CoVSi [F-43m, No. 216] by PBE (remark: without LO-TO splitting) → maximum zone-center phonon frequency (no LO-TO splitting) 358 cm-1